Simulation summary

r2SCAN+rVV10 gives the band of the Si-O stretch of OH bonded to Si (mixed with the bend of OH bonded to Si; motion of the slab's own bonds; the higher in wavenumber of 2 such; 2 modes per cell) at the reacting site before the step O-SiMe3* + AlMe2(OiPr) → O-AlMe(OiPr)* + SiMe4 (earlier: SiMe3(NMe2) binds at O-H and loses NMe2 as HNMe2) on α-cristobalite SiO2(101) with 4.9 single silanols per nm² (1.6 nm² cell) (remark: such values missed their lab check in r2SCAN+rVV10) a harmonic wavenumber of the lowest mode in the band of 952 1/cm and a highest harmonic frequency in the band of 978 1/cm. r2SCAN+rVV10 predicts that the band of the antisymmetric Rh-O stretch of O bonded to C and three Rh (mixed with the skeletal bend at Rh bonded to O and 9 Rh; 2 modes per cell) at the reacting site before the step OMe* → O* + CH3* (earlier: OMe is adsorbed alone) on bare Rh(111) (1.0 nm² cell) (remark: such values missed their lab check in r2SCAN+rVV10) has a harmonic wavenumber of the lowest mode in the band of 328 1/cm and a highest harmonic frequency in the band of 335 1/cm. r2SCAN+rVV10 predicts that the band of the C-C stretch of CH bonded to two C and Ru (mixed with the bend of CH bonded to two C and Ru; the lower in wavenumber of 2 such; 2 modes per cell) at the reacting site after the step O-H* + Ru(EtCp)2 → O-Ru(EtCp)* + EtCpH on hydroxylated α-Al<sub>2</sub>O<sub>3</sub>(0001) with a bridging OH density of 15.3 nm⁻² (1.4 nm² cell) (remark: such values missed their lab check in r2SCAN+rVV10; the product may have lower forms) has a harmonic wavenumber of the lowest mode in the band of 1371 1/cm and a highest harmonic frequency in the band of 1403 1/cm. r2SCAN+rVV10 predicts that the band of the wag of NH2 bonded to Hf (2 modes per cell) at the reacting site before the step N-H* + N-Hf(NH2)3* → (N)2Hf(NH2)2* + NH3 (earlier: HfCl4 binds at N-H and loses Cl as HCl, then NH3 replaces the grafted group's Cl with NH2, releasing HCl (three times)) on β-Si3N4(0001) with 6.0 NH2 and 6.0 NH per nm² (1.5 nm² cell) (remark: such values missed their lab check in r2SCAN+rVV10; less sure, as it couples to atoms that were held) has a harmonic wavenumber of the lowest mode in the band of 451 1/cm, a highest harmonic frequency in the band of 479 1/cm, a harmonic frequency ω seen with the IR field perpendicular to the surface plane of 474 1/cm and a harmonic wavenumber ν̃ probed by an in-plane electric field of 451 1/cm. r2SCAN+rVV10 gives the band of the C-C stretch of CH bonded to two C and Co (mixed with the bend of CH bonded to two C and Co; the higher in wavenumber of 2 such; 2 modes per cell) at the reacting site after the step CoCp(CO)2 → Co(C5H5)(CO)* + CO* on bare Ru(0001) (1.0 nm² cell) (remark: such values missed their lab check in r2SCAN+rVV10; the product may have lower forms) a harmonic wavenumber of the lowest mode in the band of 1365 1/cm and a highest harmonic frequency in the band of 1373 1/cm.